{"formula": "monoclinic Zr-Ni-Pd compound ZrNiPd", "sg": "C2/m", "xc": "DFT-r2SCAN", "bare intraband plasma frequency ħω_p [eV]": 3.57, "minimum Drude plasma frequency over polarization directions [eV]": 2.92, "lowest volume plasmon energy Ep [eV]": 11.22, "solar absorptance of an opaque sample [%]": 49, "visible light transmittance of a 10 nm film [%]": 30, "spectral width of the hyperbolic regime [eV]": 0.00}
{"formula": "tetragonal Y-In-Al compound Y3In2Al", "sg": "P4/mmm", "xc": "DFT-r2SCAN", "bare intraband plasma frequency ħω_p [eV]": 3.57, "minimum Drude plasma frequency over polarization directions [eV]": 3.00, "lowest volume plasmon energy Ep [eV]": 12.75, "localized surface plasmon resonance quality factor −ε1/ε2 at 633 nm": 0.17, "solar absorptance of an opaque sample [%]": 40, "visible light transmittance of a 10 nm film [%]": 18}
{"formula": "rhombohedral Rh-Au-Zn compound Rh2Au2Zn3", "sg": "R-3m", "xc": "DFT-r2SCAN", "bare intraband plasma frequency ħω_p [eV]": 5.30, "minimum Drude plasma frequency over polarization directions [eV]": 5.20, "localized surface plasmon resonance quality factor −ε1/ε2 at 633 nm": 0.24, "solar absorptance of an opaque sample [%]": 39, "visible light transmittance of a 10 nm film [%]": 23, "spectral width of the hyperbolic regime [eV]": 0.00}
{"formula": "tetragonal niobium aluminum antimonide Nb5AlSb2", "sg": "I4/mcm", "xc": "DFT-r2SCAN", "bare intraband plasma frequency ħω_p [eV]": 3.06, "minimum Drude plasma frequency over polarization directions [eV]": 2.85, "lowest volume plasmon energy Ep [eV]": 19.47, "solar absorptance of an opaque sample [%]": 42, "visible light transmittance of a 10 nm film [%]": 20, "spectral width of the hyperbolic regime [eV]": 0.00}